Calculations on V3CrPt12 [Im-3m] with SCAN+rVV10 (remark: doubtful: it includes the strain energy of another functional's geometry) yield an energy of mixing from VPt3 and CrPt3 in the Pm-3m structure of -10.50 meV/atom.